When MgZn2SeTe2 (#156) is calculated with DFT (r2SCAN), the calculated density is 4.829 g/cc, the nearest-neighbor distance averaged over all atoms is 2.602 Å, the cell length a is 4.287 Å, the unit-cell edge length c is 10.57 Å and the average distance from the Mg site to its 4 nearest neighbors is 2.681 Å.

We ran DFT (r2SCAN) on Ir6Pt (#12) and found that its calculated density is 22.29 g/cc, its nearest-neighbor distance averaged over all atoms is 2.689 Å, its cell length a is 8.627 Å, its unit-cell edge length b is 3.853 Å, its unit-cell edge length c is 6.107 Å and its angle β between the conventional lattice vectors a and c is 98.16 deg.

We ran DFT (PBEsol) on Sn4PbAs2 (#1) and found that its calculated density is 6.634 g/cc, its nearest-neighbor distance averaged over all atoms is 2.756 Å, its cell length a is 7.068 Å, its unit-cell edge length b is 7.507 Å, its unit-cell edge length c is 8.299 Å and its average distance from the Pb site to its 4 nearest neighbors is 3.126 Å.

When MnFe5CoGe (P2/m) (P2/m order with 32% unlike pairs) is calculated with DFT (PBEsol), the calculated density is 8.600 g/cc, the nearest-neighbor distance averaged over all atoms is 2.410 Å, the cell length a is 6.907 Å, the unit-cell edge length b is 3.987 Å, the unit-cell edge length c is 6.926 Å and the angle β between the conventional lattice vectors a and c is 109.4 deg.

We ran DFT (r2SCAN) on Pt4P2O9 (#62) and found that its calculated density is 8.682 g/cc, its nearest-neighbor distance averaged over all atoms is 1.683 Å, its cell length a is 7.868 Å, its unit-cell edge length b is 6.453 Å, its unit-cell edge length c is 14.86 Å and its average distance from the Pt site to its 5 nearest neighbors is 2.265 Å.

When InFeI3 (#12) is calculated with r2SCAN+rVV10, the calculated density is 4.760 g/cc, the nearest-neighbor distance averaged over all atoms is 2.734 Å, the cell length a is 13.23 Å, the unit-cell edge length b is 9.464 Å, the unit-cell edge length c is 6.159 Å and the angle β between the conventional lattice vectors a and c is 94.13 deg.

We ran DFT (PBEsol) on Na2MgSnSSe3 (#8) and found that its calculated density is 3.325 g/cc, its nearest-neighbor distance averaged over all atoms is 2.548 Å, its cell length a is 8.129 Å, its unit-cell edge length b is 8.250 Å, its unit-cell edge length c is 7.892 Å and its angle β between the conventional lattice vectors a and c is 120.2 deg.

When V3Te4 (#148) is calculated with DFT (PBEsol), the calculated density is 6.826 g/cc, the nearest-neighbor distance averaged over all atoms is 2.628 Å, the cell length a is 9.858 Å, the unit-cell edge length c is 11.50 Å and the average distance from the V site to its 9 nearest neighbors is 2.702 Å.